Computed values

When Pd2YAs2 (P-3m1, no. 164) is calculated with LAK, the volume is 20.6 A^3/atom.

When Zn2PN3 (Cmc21, no. 36) ((010) in-plane biaxial strain of -1%) is calculated with SevenNet-0+D3(BJ) (machine-learned potential), the volume is 10.4 A^3/atom.